DFT results

Crystal, Symmetry, System, Method, Remark, Result
"β-Si3N4(0001) with 6.0 NH2 and 6.0 NH per nm², after adding 5.3 HCl per nm²", -, "one impact of a neutral 50 eV Ar atom, incident along the normal, aimed at a point 0.1 Å from the highest Si atom, on a line that passes 1.22 Å from H 4.1 Å above the top and 0.33 Å from H 3.1 Å above the top, slab at 0 K", r²SCAN, "not checked against measurements; a longer run might end differently; one trajectory, not a mean", "ΔE_final of the relaxed Ar-holding slab and everything that left it, at rest, relative to the untouched slab plus free Ar 1.01 eV"
bare α-Al2O3(1-102), -, "Hf atom (bonded to 4 Cl, and to 2 O of the surface) of intact adsorbed HfCl4, coverage 0.82 per nm²", r2SCAN+rVV10, -, minimum bond distance r_min(Hf–Cl) 2.35 Å; max. Hf-Cl bond distance 2.56 Å; smallest r(Hf–O) to a substrate atom 2.10 Å; longest Hf–O bond length to the surface 2.11 Å; z − z(top heavy atom of the adsorbate-free surface) 1.8 Å
Si3Ge in the P-4m2 structure with 6.25% substitution of Ge by O (7.5×10²⁰ cm⁻³), -, "ordered alloy, periodic array of neutral dopants, at the undoped r2SCAN lattice, site symmetry mm2, no spin-orbit coupling", r²SCAN, not checked against measurements; the valence band edge is ill-defined, doping-induced shift of the lowest sublevel of the split valence band edge -0.194 eV; share of the valence-band-edge spectral weight in the lowest split level 70 %; dopant-induced energy shift of the second-lowest-lying state split from the valence-band edge 0.622 eV; spectral weight of the second-lowest sublevel of the split valence band edge 20 %
amorphous ternary oxide containing gallium and zinc in a mole ratio of 5 to 1, -, "O atom (bonded to 1 Ga and 3 Zn; 3.82 Å from the defect) at an O vacancy (charge 0; the missing O was bonded to 1 Ga and 2 Zn; nearest metals Ga at 1.5 Å, Zn at 1.6 Å, Zn at 2.5 Å, Ga at 3.2 Å and Ga at 3.5 Å)", LAK on r2SCAN geometries, such values missed their lab check; a learned potential made the glass, ¹⁷O QCC (C_Q) 2.46 MHz
"Nb,N-codoped t-ZrO2 (P42/nmc) with 6.25% Nb on the cation sublattice and 3.12% N on the anion sublattice", -, "stress-free, one quasi-random Zr30Nb2O62N2 cell", r²SCAN, the same calculation in r2SCAN+rVV10 missed its lab check, ΔE relative to the polar Pca2_1 phase 24.0 meV per formula unit
vitreous AlN, -, "reaction Al-N + H2S → Al-SH + H-N of one molecule with one Al-N bond, at one 1.97 Å bond picked as typical, with the attacked Al bonded to 4 N, and the leaving N to 4 Al at angles of 89°, 107° and 112° to the bond", r2SCAN+rVV10, a learned potential made the glass, computed Γ-point band gap of the cell before the molecule is introduced 2.61 eV
rutile SnO2, P42/mnm, "Cd on Sn's site, charge -1, spin 1/2, about C2h symmetry, nucleus: Sn with 6 O at 2.01 to 2.08 Å, 3.63 Å from the atom with the most spin, mean of 4 alike", HSE06, the isotropic part lacks core polarization, ¹¹⁹Sn isotropic hyperfine parameter 72.8 MHz; A_dip(¹¹⁹Sn) (A∥ = A_iso + 2A_dip) -1.51 MHz
"Hf0.5Zr0.5O2 (polar orthorhombic, No. 29) doped with Sc on 3.12% of cation sites and H on 1.56% of anion sites", -, "stress-free, one quasi-random Zr16Hf15ScO63H cell, uniform polarization reversal through the tetragonal structure", PBEsol, the same calculation in r2SCAN+rVV10 missed its lab check; real films switch at far lower fields, "intrinsic coercive field for forward switching, from the steepest slope of the energy path 13.5 MV/cm; homogeneous-switching coercive field from the path's steepest slope, backward 13.2 MV/cm"
silicon, -, "H_i–Se_Si, charge 0, spin 1/2, about C3v symmetry, nucleus: Si with 3 Si at 2.34 to 2.35 Å and 1 Se at 2.45 Å, with the most spin, mean of 3 alike", DD-PBE0 on HSE06 geometries, the cell is far too small for this state; the isotropic part lacks core polarization, ²⁹Si a_iso -19.2 MHz; silicon-29 dipolar hyperfine coupling constant (A∥ − A_iso)/2 -7.62 MHz
adsorbate-free CoSi2(111) cut to expose an intact Si-Co-Si sandwich layer, -, "Cl atom (in Cl2MoO; bonded to Mo) of reacted MoOCl4 (split into Cl2MoO (on Co and Si), Cl (on Si) and Cl (on Co and Si)), coverage 0.91 per nm²", r2SCAN ΔSCF on r2SCAN+rVV10 geometries, "its lab check passed, but had no case like this; other products may be lower", "EB(Cl 2p3/2) (EF = 0, calibrated to one experimental line) 197.73 eV"
cubic scandium oxide, -, "F_O–Al_Sc, charge -1, C1 symmetry, atom: the defect's Al, with 5 O and 1 F as neighbours", r²SCAN, -, on-site force constant along the stiffest axis (all other atoms fixed) 19.5 eV/Å²; self-force constant along the middle principal axis with the rest of the lattice frozen 15.1 eV/Å²; self-force constant along the softest principal axis with the rest of the lattice frozen 11.9 eV/Å²
magnesium oxide, -, "Zr_Mg center, charge +1, 1 unpaired electron", r²SCAN, -, shortest Zr–O distance around Zr (×2) 2.11 Å; force constant k of the Zr–O stretch (2 nearest O atoms) 7.2 eV/Å²; zirconium–oxygen separation for the 3rd to 6th closest neighbouring oxygen atoms 2.19 Å; Zr–O stretching force constant for the 3rd to 6th nearest O atoms 7.1 eV/Å²
titanium nitride, Fm-3m, Re_i center, r²SCAN, -, partial charge on rhenium from Bader analysis 0.48 e; magnetic moment on the Re atom 0 μB; relaxation volume 25.9 Å3; minimum Re-N distance 1.94 Å; minimum Re-Ti distance 2.14 Å
cubic SrTiO3 (Pm-3m) with H on 2.08% of the O sites (1.0×10²¹ cm⁻³), -, "periodic array of neutral dopants, at the undoped r2SCAN lattice, no spin-orbit coupling", TASK on r2SCAN geometries, not checked against measurements, doping-induced shift of the lowest sublevel of the split valence band edge -0.248 eV; share of the valence-band-edge spectral weight in the lowest split level 16 %; dopant-induced energy shift of the second-lowest-lying state split from the valence-band edge -0.055 eV; spectral weight of the second-lowest sublevel of the split valence band edge 45 %; doping-induced energy shift of the 3rd-lowest sublevel of the split valence band edge -0.003 eV; spectral weight of the third-lowest level into which the valence band edge splits 33 %
amorphous Ga2O3, -, "H atom (of a hydroxyl; nearest O at 1.009 and 1.60 Å; its O has Ga at 1.86 Å (which has 4 O), Ga at 1.95 Å (5 O)) at an O vacancy holding two H (charge +2; as one H on metal and a hydroxyl; the missing O was bonded to 3 Ga; nearest metals Ga at 1.7 Å, Ga at 2.1 Å, Ga at 2.9 Å, Ga at 3.3 Å and Ga at 3.4 Å)", HSE06 on r2SCAN geometries, "such values missed their lab check, which had only other elements; a learned potential made the glass", C_Q(²H) 0.173 MHz; quadrupolar asymmetry 0.08
bare Co(0001) slab, -, "surface Co atom (bonded to 9 Co, and to O of the adsorbate; 0.3 Å above the adsorbate-free surface's top heavy atom) beside intact adsorbed N2O, coverage 1.19 per nm²", RPBE ΔSCF on r2SCAN+rVV10 geometries, "its calibration, in a metal, may not carry over; at best metastable, as a reacted form is lower; about the mean of a spin-split line", "EB(Co 2p3/2) (EF = 0, calibrated to one experimental line) 778.23 eV"